DFT results

According to r2SCAN+rVV10, La₂Cu₂Sb₃As [#99] has a net moment of 0.00 μB per atom.

At the r2SCAN level, Ni8B4H3 [P-42m] shows a calculated band gap of 0.00 eV.

At the derived from r2SCAN and from the RPA on formation and cohesion (on PBE's orbitals) level, sodium scandium selenide (NaScSe₂) [#166] shows a correction by the RPA to the formation energy of 0.03 eV per atom.

According to r2SCAN, lutetium manganese silicide (LuMn₂Si₂) [#139] has a density of 7.45 g/cm³, an energy above competing phases of -55 meV/atom, a cohesive energy of 4.64 eV/atom and a states at Fermi level of 0.37 per eV per atom.

At the PBEsol level, uranium tantalum carbide (UTa₄C₅) [#166] shows an energy to lift an f electron into the empty bands, in the Hubbard-I limit of 2.7 eV.

Experimentally, LuSF (hexagonal β, P63/mmc) has a density of 6.73 g/cm³ (X-ray density). According to HSE06, LuSF [#166] has a calculated least direct gap of 4.35 eV, a density of 6.74 g/cm³ and an energy above competing phases of 15 meV/atom.

At the HSE06 level, aluminum orthoborate (AlBO₃) [#182] shows a calculated band gap of 5.48 eV.

According to HSE06, thulium disilicate (Tm₂Si₂O₇) [#12] (remark: 4f levels left out) has a calculated least direct gap of 6.75 eV.

At the PBE level, the Fe-Ga compound Fe₃Ga [#223] shows a net moment of 1.67 μB per atom.

At the r2SCAN+U level, strontium iron chromium oxide (Sr₂FeCrO₆) [#1] shows a net moment of 0.00 μB per atom.

According to r2SCAN, KLuP₂S₆ [#43] has a volume of 29.6 Å³ per atom.

According to HSEsol, magnesium cadmium sulfide (Mg₃CdS₄) [#221] has a volume of 18.0 Å³ per atom.